Calculated properties

We ran DFT-HSE06 on a bromine-for-oxygen substitution (Br_O) in baddeleyite-type hafnium oxide (3-fold Hf-coordinated O site, mean distance 2.08 Å, total magnetic moment 0 μB for q = +3 and 1 μB for q = +2) (remark: it has rearranged away from the named sites; a lower electronic state was found; one charge is never the lowest (negative U); the host also self-traps holes; such energies were too low in their lab check) and found that its Franck-Condon photoionization energy for hole release from charge +3 is 4.13 eV. We ran DFT-r2SCAN on the oxygen vacancy (V_O) in monoclinic zirconia (4-fold Zr-coordinated O site, mean distance 2.21 Å, total magnetic moment 0 μB for q = 0 and 1 μB for q = -1) (remark: such energies were too low in their lab check) and found that its vertical electron photoionization energy of the defect in charge state -1 is 0.62 eV. When germanium in an interstitial position (Ge_i) in silicon (total magnetization (μB): 0 for q = +2, 1 for q = +1) is calculated with DFT-r2SCAN (remark: one charge is never the lowest (negative U); such energies were too low in their lab check), the vertical electron photoionization energy of the defect in charge state +1 is 0.42 eV and the vertical photoluminescence energy for hole capture at charge +1 is 0.35 eV. When interstitial silicon (Si_i) in 4H-silicon carbide (net magnetization 0 μB (q = +4), 1 μB (q = +3), metastable geometry for q = +3) is calculated with DFT-r2SCAN (remark: one charge is never the lowest (negative U); an unsure charge correction; such energies were too low in their lab check), the vertical electron photoionization energy of the defect in charge state +3 is 1.60 eV and the vertical photoluminescence energy for hole capture at charge +3 is 1.01 eV.